Simulation summary

The 11 O atoms (those within 4 Å of the defect) at interstitial H (charge -1; as H on metal; nearest metals Ga at 1.6 Å, Ga at 2.5 Å, Ga at 2.9 Å, Ga at 3.0 Å and Ga at 3.2 Å) in a-GaZnO (Ga:Zn = 2:1) was studied in DFT (r2SCAN) (remark: not checked against measurements; a learned potential made the glass; usually not the lowest form at this charge; without the cell's charged background, about 0.2 eV higher per unit of positive charge), where its average O 1s XPS binding-energy shift (initial-state approximation, referenced to the same atoms without the defect) equals -0.24 eV.
The 11 O atoms (those within 4 Å of the defect) at an O vacancy (charge +2; the missing O was bonded to 1 Ga and 2 Zn; nearest metals Zn at 1.8 Å, Ga at 2.4 Å, Zn at 2.5 Å, Zn at 2.7 Å and Ga at 2.8 Å) in amorphous indium gallium zinc oxide with an atomic ratio of In:Ga:Zn = 1:3:6 was studied in DFT (r2SCAN) (remark: not checked against measurements; a learned potential made the glass; includes a lasting rearrangement of the glass; without the cell's charged background, about 0.2 eV higher per unit of positive charge), where its average O 1s XPS binding-energy shift (initial-state approximation, referenced to the same atoms without the defect) equals 0.14 eV.
Within DFT (r2SCAN), the 15 non-hydroxyl O atoms (those within 4 Å of the defect) at interstitial H (charge +1; as a hydroxyl; nearest metals Ga at 2.4 Å, In at 2.5 Å, Ga at 2.5 Å, Ga at 2.8 Å and Ga at 3.0 Å) in amorphous indium gallium zinc oxide with an atomic ratio of In:Ga:Zn = 2:3:1 (remark: not checked against measurements; a learned potential made the glass; includes a lasting rearrangement of the glass; without the cell's charged background, about 0.2 eV higher per unit of positive charge) is found to have an average O 1s XPS binding-energy shift (initial-state approximation, referenced to the same atoms without the defect) of 0.10 eV.
Within DFT (r2SCAN), the 17 non-hydroxyl O atoms (those within 4 Å of the defect) at an O vacancy holding two H (charge +2; as one H on metal and a hydroxyl; the missing O was bonded to 1 In, 1 Ga and 1 Zn; nearest metals Ga at 1.7 Å, In at 2.3 Å, Zn at 2.4 Å, In at 3.3 Å and Zn at 3.4 Å) in amorphous In-Ga-Zn oxide (In:Ga:Zn = 2:1:2) (remark: not checked against measurements; a learned potential made the glass; without the cell's charged background, about 0.2 eV higher per unit of positive charge) is found to have an average O 1s XPS binding-energy shift (initial-state approximation, referenced to the same atoms without the defect) of 0.13 eV.
The 99 O atoms in amorphous indium gallium zinc oxide with an atomic ratio of In:Ga:Zn = 1:2:1 (defect-free, quenched sample 7) was studied in DFT (r2SCAN) (remark: not checked against measurements; a learned potential made the glass), where its mean initial-state O 1s BE of the 10 atoms with a first shell of 2 In, 1 Ga and 1 Zn minus that of all O atoms equals -0.02 eV, its initial-state O 1s core-electron binding energy (CEBE) relative to the mean of all O atoms, averaged across the 13 with bonds to 1 In and 2 Ga equals -0.12 eV, its mean initial-state O 1s BE of the 5 atoms with a first shell of 1 In, 2 Ga and 1 Zn minus that of all O atoms equals 0.34 eV, its mean initial-state O 1s BE of the 14 atoms with a first shell of 1 In, 1 Ga and 1 Zn minus that of all O atoms equals -0.35 eV and its mean initial-state O 1s BE of the 3 atoms with a first shell of 1 In, 1 Ga and 2 Zn minus that of all O atoms equals 0.17 eV.
The 13 O atoms (those within 4 Å of the defect) at an O vacancy (charge 0; the missing O was bonded to 3 In; nearest metals In at 1.5 Å, In at 1.9 Å, In at 2.7 Å, In at 2.8 Å and Zn at 2.9 Å) in a-InZnO (In:Zn = 5:1) was studied in DFT (r2SCAN) (remark: not checked against measurements; a learned potential made the glass), where its average O 1s XPS binding-energy shift (initial-state approximation, referenced to the same atoms without the defect) equals 0.19 eV.
The 78 O atoms in a-GaZnO (Ga:Zn = 1:5) (defect-free, quenched sample 4) was studied in DFT (r2SCAN) (remark: not checked against measurements; a learned potential made the glass), where its initial-state O 1s core-electron binding energy (CEBE) relative to the mean of all O atoms, averaged across the 8 with bonds to 2 Ga and 1 Zn equals 0.07 eV, its initial-state O 1s core-electron binding energy (CEBE) relative to the mean of all O atoms, averaged across the 15 with bonds to 1 Ga and 2 Zn equals -0.23 eV, its initial-state O 1s core-electron binding energy (CEBE) relative to the mean of all O atoms, averaged across the 13 with bonds to 1 Ga and 3 Zn equals 0.25 eV and its initial-state contribution to the oxygen 1s binding-energy shift, averaged over the 38 atoms bonded to 4 Zn and referenced to the average of all oxygen atoms equals -0.01 eV.
The 20 O atoms (those within 4 Å of the defect) at an O vacancy with one H 3.6 Å away (charge -1; as H on metal; the missing O was bonded to 3 In; the metals nearest to the vacant site are Ga at 1.7 Å, In at 1.7 Å, In at 2.3 Å, In at 3.1 Å and In at 3.1 Å) in amorphous indium gallium zinc oxide with an atomic ratio of In:Ga:Zn = 3:1:1 was studied in DFT (r2SCAN) (remark: not checked against measurements; a learned potential made the glass; it may ionize in a larger cell; metals trap two of the electrons, and in HSE06 such forms are almost never as stable as charge +1; without the cell's charged background, about 0.2 eV higher per unit of positive charge), where its average O 1s XPS binding-energy shift (initial-state approximation, referenced to the same atoms without the defect) equals -0.05 eV.
The 20 O atoms (those within 4 Å of the defect) at an O vacancy with one H 2.5 Å away (charge -1; as H on metal; the missing O was bonded to 2 In, 1 Ga and 1 Zn; the metals nearest to the vacant site are In at 1.8 Å, In at 1.9 Å, Ga at 2.3 Å, Zn at 2.5 Å and Zn at 3.7 Å) in amorphous indium gallium zinc oxide with an atomic ratio of In:Ga:Zn = 1:3:2 was studied in DFT (r2SCAN) (remark: not checked against measurements; a learned potential made the glass; metals trap two of the electrons, and in HSE06 such forms are almost never as stable as charge +1; without the cell's charged background, about 0.2 eV higher per unit of positive charge), where its average O 1s XPS binding-energy shift (initial-state approximation, referenced to the same atoms without the defect) equals -0.07 eV.
Within DFT (r2SCAN), the 108 O atoms in a-InGaO (In:Ga = 1:1) (defect-free, quenched sample 8) (remark: not checked against measurements; a learned potential made the glass) is found to have an initial-state O 1s core-electron binding energy (CEBE) relative to the mean of all O atoms, averaged across the 28 with bonds to 1 In and 2 Ga of 0.00 eV and an initial-state O 1s core-electron binding energy (CEBE) relative to the mean of all O atoms, averaged across the 3 with bonds to 1 In and 3 Ga of 0.36 eV.
Within DFT (r2SCAN), the 13 non-hydroxyl O atoms (those within 4 Å of the defect) at interstitial H (charge -1; as a hydroxyl; nearest metals Ga at 2.4 Å, Ga at 2.4 Å, Ga at 2.9 Å, Ga at 3.3 Å and Ga at 3.4 Å) in amorphous Ga2O3 (remark: not checked against measurements; a learned potential made the glass; metals trap two of the electrons; includes a lasting rearrangement of the glass; without the cell's charged background, about 0.2 eV higher per unit of positive charge) is found to have an average O 1s XPS binding-energy shift (initial-state approximation, referenced to the same atoms without the defect) of -0.01 eV.
The 12 O atoms (those within 4 Å of the defect) at an O vacancy (charge +2; the missing O was bonded to 2 Ga and 1 Zn; nearest metals Zn at 2.0 Å, Ga at 2.2 Å, Ga at 2.9 Å, Zn at 3.3 Å and Ga at 3.5 Å) in a-GaZnO (Ga:Zn = 1:1) was studied in DFT (r2SCAN) (remark: not checked against measurements; a learned potential made the glass; without the cell's charged background, about 0.2 eV higher per unit of positive charge), where its average O 1s XPS binding-energy shift (initial-state approximation, referenced to the same atoms without the defect) equals 0.21 eV.
Within DFT (r2SCAN), the 14 O atoms (those within 4 Å of the defect) at an O vacancy holding one H (charge +1; as H on metal; the missing O was bonded to 4 In; nearest metals In at 2.0 Å, In at 2.2 Å, In at 2.4 Å, In at 2.6 Å and In at 3.3 Å) in a-InGaO (In:Ga = 3:1) (remark: not checked against measurements; a learned potential made the glass; without the cell's charged background, about 0.2 eV higher per unit of positive charge) is found to have an average O 1s XPS binding-energy shift (initial-state approximation, referenced to the same atoms without the defect) of 0.16 eV.
Within DFT (r2SCAN), the 13 O atoms (those within 4 Å of the defect) at an O vacancy (charge +2; the missing O was bonded to 3 Ga; nearest metals Ga at 1.9 Å, Ga at 2.6 Å, Ga at 2.8 Å, Ga at 3.0 Å and Ga at 3.0 Å) in a-GaZnO (Ga:Zn = 5:1) (remark: not checked against measurements; a learned potential made the glass; includes a lasting rearrangement of the glass; without the cell's charged background, about 0.2 eV higher per unit of positive charge) is found to have an average O 1s XPS binding-energy shift (initial-state approximation, referenced to the same atoms without the defect) of 0.22 eV.
Within DFT (r2SCAN), the 12 O atoms (those within 4 Å of the defect) at an O vacancy (charge +2; the missing O was bonded to 1 Ga and 3 Zn; nearest metals Zn at 2.3 Å, Zn at 2.4 Å, Zn at 2.6 Å, Ga at 3.0 Å and Zn at 3.4 Å) in amorphous indium gallium zinc oxide with an atomic ratio of In:Ga:Zn = 2:1:3 (remark: not checked against measurements; a learned potential made the glass; without the cell's charged background, about 0.2 eV higher per unit of positive charge) is found to have an average O 1s XPS binding-energy shift (initial-state approximation, referenced to the same atoms without the defect) of 0.10 eV.
Within DFT (r2SCAN), the 13 non-hydroxyl O atoms (those within 4 Å of the defect) at interstitial H (charge -1; as a hydroxyl; nearest metals Ga at 2.6 Å, Ga at 2.7 Å, In at 2.9 Å, Ga at 3.0 Å and Ga at 3.4 Å) in InGaZnO4 (amorphous) (remark: not checked against measurements; a learned potential made the glass; metals trap two of the electrons, and in HSE06 such forms are almost never as stable as charge +1; includes a lasting rearrangement of the glass; without the cell's charged background, about 0.2 eV higher per unit of positive charge) is found to have an average O 1s XPS binding-energy shift (initial-state approximation, referenced to the same atoms without the defect) of 0.00 eV.